First-principles data

InGaZnO4 in a low-density amorphous state at 5.53 g/cm³, Ga atom (bonded to 4 O; 3.94 Å from the defect) at interstitial H (charge -1; as a hydroxyl; nearest metals Zn at 2.6 Å, In at 2.8 Å, Ga at 2.9 Å, Ga at 2.9 Å and In at 3.1 Å)
functional: DFT (r2SCAN)
remark: such values missed their lab check; a learned potential made the glass; it may ionize in a larger cell; metals trap two of the electrons, and in HSE06 such forms are almost never as stable as charge +1
C_Q(⁷¹Ga): -10.6 MHz
electric-field-gradient (EFG) asymmetry η: 0.65